{"compound": "a-InGaZnO4 model prepared by cooling at 3 K/ps", "system": "Zn atom (bonded to 4 O; 2.43 Å from the defect) at interstitial H (charge +1; as a hydroxyl; nearest metals Zn at 2.4 Å, In at 2.6 Å, In at 2.7 Å, In at 2.8 Å and In at 2.8 Å)", "method": "LAK on r²SCAN geometries", "remark": "such values missed their lab check; a learned potential made the glass", "quadrupole coupling C_Q of ⁶⁷Zn [MHz]": 28.4}